Q: What does r²SCAN give for Bi2 S6 Sb1 Sc1 (P1) (uniaxially strained by +2.4% along [001], zero transverse strain)?
A: The lowest ω$_{opt}$(Γ) (< 0 if imaginary) is 35.07 cm^-1, the mean high-frequency relative permittivity is 8.684 and the n$_{∞}$ (orientational average) is 2.947.

Q: What does BEEF-vdW give for 2H-VS$_{2}$?
A: The lowest ω$_{opt}$(Γ) (< 0 if imaginary) is 23.32 cm^-1.

Task: estimate the r²SCAN result for MgSi2O5 (Cmcm).
Answer: lowest ω$_{opt}$(Γ) (< 0 if imaginary) 156.8 cm^-1

Task: estimate the Stillinger-Weber (force field) result for Cd3 S1 Te3 Zn1 (Pmm2).
Answer: lowest ω$_{opt}$(Γ) (< 0 if imaginary) 57.16 cm^-1